crystal & symmetry & method & remark & result \\
\hline
SrRhPtGe2 & I-4m2 & DFT (r2SCAN) & elastically unstable & density 9.14 g/cm³ \\
PmRbSe$_{2}$ & R$\bar{3}$m & r2SCAN+rVV10 shifted to the HSE06 gap & - & refractive index at long wavelengths 2.27; electronic permittivity 5.16; refractive index at 589 nm 2.43; birefringence at long wavelengths 0.121; birefringence at 589 nm 0.169; Abbe number 10 \\
InMgTbCl$_{6}$ & P$\bar{3}$1c & hybrid DFT (HSE06) & 4f levels left out & theoretical band gap 4.47 eV \\
C$_{12}$OBr$_{10}$ & P$\bar{1}$ & r2SCAN+rVV10 & - & distance to the next valence band 0.03 eV \\